Within r2SCAN+rVV10, a vacuum-separated ZrO₂ (111) slab containing 6 cation layers and constructed from the monoclinic structure (space group P21/c) (Zr-site Sr doping in the second metal layer, 1 Sr and 1 vacant O site per 49 Å² of film, uncapped) (remark: not checked against measurements; includes a lasting rearrangement of the host) is found to have a site-averaged strontium effective coordination number of 6.7, an average bond length d_avg at the Sr site of 2.521 Å, a mean net atomic charge of Sr from Bader analysis of 1.63 e, a smallest separation between strontium and a vacant oxygen site of 3.57 Å and a mean bond-vector change far from the dopant atoms of 0.05 Å.